{"formula": "atomic O adsorbed on hydroxylated anatase TiO2(001), with 4.7 terminal OH per nm²", "case": "coverage 0.78 per nm²", "xc": "r²SCAN+rVV10", "remark": "not checked against measurements; the real surface's reconstruction is left out; a bond of the surface opens", "adsorption energy (negative if bound) [eV]": -2.06, "adsorption energy (against half a free O2 molecule) [eV]": 0.77}
{"formula": "HBr on the bare nickel (111) surface", "case": "molecular adsorption, coverage 1.20 nm⁻²", "xc": "r²SCAN+rVV10", "remark": "this method missed its lab check; at best metastable, as a reacted form is lower in r2SCAN+rVV10", "adsorption energy (negative if bound) [eV]": -0.41}
{"formula": "CH4(ads) on Si0.5Ge0.5(100)-(2×1)-H, with two H per dimer, one on each atom", "case": "molecular adsorption, coverage 0.82 nm⁻²", "xc": "HSE06-D3//r²SCAN+rVV10", "remark": "not checked against measurements; one random arrangement of the alloy", "adsorption energy (negative if bound) [eV]": -0.18}
{"formula": "Ga(CH3)3 adsorbed on the clean AlN(10-10) surface", "case": "molecular adsorption, coverage 1.08 nm⁻²", "xc": "rev-vdW-DF2//r²SCAN+rVV10", "remark": "not checked against measurements; partly dissociated, with a bond stretched by over 18%; at best metastable, as a reacted form is lower in r2SCAN+rVV10", "adsorption energy (negative if bound) [eV]": -1.82}
{"formula": "octafluorocyclobutane adsorbed on bare Si(100), with buckled dimers (p(2×2))", "case": "coverage 0.85 per nm², intact", "xc": "rev-vdW-DF2//r²SCAN+rVV10", "remark": "the same calculation in r2SCAN+rVV10 missed its lab check; at best metastable, as a reacted form is lower in r2SCAN+rVV10", "adsorption energy (negative if bound) [eV]": -0.33}
{"formula": "AlI3 on Al/Ni-terminated NiAl(110) with 12.8 preadsorbed Al atoms/nm²", "case": "supercell area of 0.94 nm²", "xc": "optB88-vdW//rev-vdW-DF2", "remark": "the same calculation in rev-vdW-DF2 missed its lab check on clean surfaces", "adsorption energy (negative if bound) [eV]": -1.97}
{"formula": "HfCp(NMe2)3 adsorbed on Ru(0001), with a full layer of H in fcc hollows", "case": "molecular adsorption, coverage 0.99 nm⁻²", "xc": "vdW-DF2", "remark": "not checked against measurements; at best metastable, as a reacted form is lower in r2SCAN+rVV10", "adsorption energy (negative if bound) [eV]": -0.77}
{"formula": "SiCl4 adsorbed on a free monolayer of h-BN", "case": "coverage 0.74 per nm², intact", "xc": "ωB97M-V//r²SCAN+rVV10", "remark": "not checked against measurements", "adsorption energy (negative if bound) [eV]": -0.43}